Simulation summary

Compound & System & Theory & Remark & E$_{seg}$,min (from a substitutional site in bulk NiAl, negative if bound) [eV] \\
\hline
Co substituting for Al at the Σ9 (221)[1$\bar{1}$0] symmetric tilt grain boundary in CsCl-type NiAl & one impurity atom per 0.74 nm² & RPBE & not checked against measurements & -0.28 \\